Calculated properties

interstitial H near the interface of amorphous Y2O3 on amorphous SiO2, 3.9 Å into the amorphous SiO2 from interface 1, bonded to 1 O at charge +1, bonded to 1 Si at charge -1 by TASK (remark: one site in one model; a metastable level in HSE06; its depth differs with its charge; the same calculation in HSE06 missed its lab check) → transition level above valence band of amorphous Y2O3 (0/-1) 2.41 eV